First-principles data

Crystal & Method & Remark & Result \\
\hline
V-on-W substitutional defect in freestanding 1L-WS₂ (2H, biaxial strain ε = +4%) & DFT-HSE06 & - & most positive thermodynamically stable charge 0.00 e; lowest accessible stable charge state q -1 e \\
gas-phase reaction Sb(OEt)3 + NH3 → Sb(NH2)(OEt)2 + EtOH & transition-state theory on ωB97M-V//PBE0-D3(BJ) & not checked against measurements; the barrier from the reactants' complex may be much higher & log10 of the rate per molecule in s⁻¹ at a co-reactant partial pressure of 100 Pa and 200 °C -7.1; log10 of the rate per molecule in s⁻¹ at a co-reactant partial pressure of 100 Pa and 300 °C -5.6; log10 of the rate per molecule in s⁻¹ at a co-reactant partial pressure of 100 Pa and 400 °C -4.5 \\